| crystal | symmetry | system | method | remark | formation energy from the elements [eV/atom] |
|---|---|---|---|---|---|
| Ta₄FePt | P4/mcc | - | GGA-PBEsol | - | -0.31 |
| Ti2Co2Pd | P4/mbm | - | r²SCAN | - | -0.32 |
| W₂Mo₃S₉Se | Cm | two-dimensional structure, 1 monolayer | DFT-LDA | doubtful: it includes the strain energy of another functional's geometry | -0.98 |
| K₂SrZn₂S₄ | C2/m | - | r²SCAN | - | -1.45 |
| TiNbGaC | P6̄m2 | - | r²SCAN | - | -0.79 |
| Co₂Ni₃PtSi₆ | Pm | - | rSCAN | doubtful: it includes the strain energy of another functional's geometry | -0.42 |
| Pb3CdS4 | Imm2 | - | HSE | - | -0.53 |
| CaMgAl | P6̄2m | - | MACE-MPA-0 (machine-learned potential) | doubtful: it relaxed to a cell whose proportions differ from the given one's by over 8% | -0.17 |
| Nb₄VRu | P4/mmm | - | GGA-PBEsol | - | -0.11 |
| Cd₂HgTe₃ | Imm2 | - | r2SCAN+D3(BJ)-ATM | - | -0.41 |
| NiPd3Cu2Sn2 | Pmmm | - | HSE | - | -0.38 |
| CuInSn | P42/mmc | - | MACE-MPA-0 (machine-learned potential) | - | 0.00 |
| Sr₂CaMgCl₈ | Immm | - | HSE | - | -2.41 |
| BaSiTe₃ | P1̄ | - | r²SCAN | - | -0.88 |
| Al2InGaP3Sb | Amm2 | - | GGA-PBEsol | - | -0.32 |
| CaMgAg5 | I-4m2 | - | PET-OMat-S (machine-learned potential) | - | -0.24 |
| IrCo₃Si₂ | Pmc2₁ | - | GGA-PBEsol | - | -0.52 |
| RuRhCo3 | Cm | - | WC | doubtful: it includes the strain energy of another functional's geometry | 0.14 |
| Rb₄Al₃InBi₄H₄ | P3m1 | - | HSE | - | -0.32 |
| Cu₃AlGa₂Te₆ | P31m | - | rev-vdW-DF2 | - | -0.18 |
| Hf2TaTiV4Ge4 | Amm2 | - | DFT-LDA | doubtful: it includes the strain energy of another functional's geometry | -0.59 |
| AuSb | R3̄m | - | r²SCAN | - | -0.02 |
| Sc₆Co₃AsP₂ | C2 | - | SevenNet-0 (machine-learned potential) | - | -0.90 |
| Sr2CuSi2O7 | P-421m | - | r2SCAN-L | doubtful: it includes the strain energy of another functional's geometry | -2.70 |
| Sc₄Sb₃Te | Cmmm | - | SG4 | doubtful: it includes the strain energy of another functional's geometry | -1.04 |
| PtCu₂Al₂ | P3m1 | - | MACE-MPA-0 (machine-learned potential) | - | -0.48 |
| CrClBr₂ | C2/m | two-dimensional structure, 1 monolayer | DFT-LDA | doubtful: it includes the strain energy of another functional's geometry | -1.11 |
| MgYAg6 | C2/m | - | DFT-LDA | doubtful: it includes the strain energy of another functional's geometry | -0.22 |
| Pd₂CuSn₄ | R3̄m | - | GGA-PBEsol | - | -0.35 |
| Zr₃S₂Se₃Te | Cm | two-dimensional structure, 1 monolayer | r²SCAN | doubtful: it includes the strain energy of another functional's geometry | -1.55 |
| Ti2Mo2AlC3 | P3m1 | - | r2SCAN-L | doubtful: it includes the strain energy of another functional's geometry | -0.55 |
| Rb₂GeBr₂I₂ | I4/mmm | - | GGA-PBEsol | - | -1.30 |